Calculated properties

Crystal; Symmetry; Case; Functional; Remark; Result
KGeH3; P21/m; In substituting for Ge, 1 in 6; HSE06; -; "calculated widest band gap in the vicinity of the Fermi level 1.199 eV; calculated gap between the highest occupied and lowest unoccupied levels 1.199 eV; total spin moment m_s of the cell 1 Bohr magnetons; largest local spin magnetic moment μ_spin 0.038 Bohr magnetons"
Cu₃W₂Mo₂YO₁₂; #12; -; r²SCAN; -; net spin moment 0.22 μB per atom
Cs4Fe2O5; C2/c; -; HSEsol; not the ground state; "calculated widest band gap in the vicinity of the Fermi level 2.793 eV; calculated gap between the highest occupied and lowest unoccupied levels 2.793 eV; largest local spin magnetic moment μ_spin 3.849 Bohr magnetons"
Sc4Pt2AuAg; R-3m; neutral H interstitial, 32-atom cell; r²SCAN; -; maximum change in position of a host atom 0.257 Å